First-principles data

| Compound | Symmetry | System | experiment | Method | Calculated band-gap energy [eV] |
|---|---|---|---|---|---|
| Co5Al | P-62m | under an applied pressure of 2 GPa | - | PBEsol+DMFT | 0.00 |
| MnIr2Al3 | P4/mmm | - | - | optB86b-vdW | 0.00 |
| Nb2Pt2Se5Te3 | P3m1 | - | - | HSE06 | 0.00 |
| NdAuIn3 | I4mm | lattice fixed to that of NdCuIn3 | - | HSE06 | 0.00 |
| Mg2Pb5S5Se2 | Cm | uniaxial strain ∥ [010]: -3%, transverse dimensions constant | - | GW (G0W0 from PBEsol) | 0.62 |
| β-ZrSi | Cmcm | -2% uniaxial strain along [001] | unstrained ZrSi (phase not stated): band gap 0 eV (metallic, no gap) | HISS | 0.00 |
| Ga3Al2As5 | I-4m2 | +3% uniaxial strain along [100], other dimensions held | Al0.40Ga0.60As (alloy, F-43m): band gap 1.92 eV (film, 296 K, band-edge photoluminescence peak energy, composition by AES) | r²SCAN | 1.15 |
| Rh2Mg3 | P-3m1 | - | - | HSE12s | 0.00 |
| VRe2 | Fd-3m | - | - | WC | 0.00 |
| Mg5ZnSe3Te3 | P3m1 | (11-20)-plane biaxial strain: -1.5% | - | TPSSh | 2.50 |
| Ag8Li | P-3m1 | - | - | HSE06 | 0.00 |
| keatite (silica) | P4_32_12 | sheared by +3.6% between the [001] and [110] axes | unstrained SiO2 (quartz, P3121): band gap 9.0 eV (approximate) | HSE06 | 7.48 |
| CO2-III | Cmce | - | - | DD-r2SCANH | 12.01 |
| BaCa3Sn2Sb4 | C2 | under an applied pressure of 4 GPa | - | HSE06 | 0.00 |
| C2N4O4S3 | C2/c | - | - | PBE0 | 3.50 |
| Zn7CuO8 | P4/mmm | +2% biaxial strain in the (110) plane, other dimensions held | - | PBEsol+DMFT | 2.25 |
| Ga2Sb2Te5Se | P1 | lattice fixed to that of Ga2Al2Te5Se | - | PBEsol | 0.00 |
| HfZr2Pt4Bi4 | Fmm2 | - | - | r²SCAN | 0.34 |
| Hg3PdGa2Al3 | P-62m | on the lattice of Mg3PdGa2Al3 | - | r2SCAN-L | 0.00 |
| C10H6Cl2AuI4N2 | P-1 | (001)-plane biaxial strain: -3% | - | HSE06+D3(BJ) | 0.00 |
| Co3PdNi4 | Cm | - | - | HISS | 0.00 |
| Ir7RhNi2 | P3m1 | +3% uniaxial strain parallel to [0001] | - | HSE06 | 0.00 |
| pyrochlore Sc2Si2O7 | Fd-3m | - | - | r2SCAN0 | 6.83 |
| SrPtF6 | Fm-3m | +4.5% biaxial strain parallel to (001), zero out-of-plane strain | - | vdW-DF3-opt1 | 2.44 |